Mg1 O6 Pt3 [Cmmm] by r2SCAN => calculated least direct gap with spin-orbit coupling 0.50 eV
Pd5 Ti2 [C2/c] by r2SCAN => interband ε2 (3 eV) 24, interband ε2 (5 eV) 7.8
thermessaite (K2Al(SO4)F3) by r2SCAN => energy above hull 0.0 meV/atom, cohesive energy 4.75 eV/atom, density 2.77 g/cm³
Ti2 W1 [I4/mmm] by r2SCAN => states at Fermi level with spin-orbit coupling 1.15 per eV per atom, cohesive energy with spin-orbit coupling 5.56 eV/atom
fcc Nd [Fm-3m] by r2SCAN => bulk modulus 33 GPa [lab value: Nd (P63/mmc): bulk modulus = 32.7 GPa]
Br8 Mg3 V1 [R-3m] by r2SCAN+U+rVV10 => mean spins with what they induce (V) 3 μB
C24H26N4O14Zn [P-1] by r2SCAN+rVV10 => electrons per atom (filled shells, N 2p) 2.2, band centre from the valence band top (filled shells, N 2p) -7.47 eV, electrons per atom (filled shells, H 1s) 0.6, band centre from the valence band top (filled shells, H 1s) -6.13 eV, electrons per atom (filled shells, Zn 3d) 10, band centre from the valence band top (filled shells, Zn 3d) -3.84 eV
O7 Pb1 Ti3 [P21/m] by r2SCAN => field gradient Vzz (Pb) 15.4 ×10²¹ V/m², field gradient's asymmetry (Pb) 0.92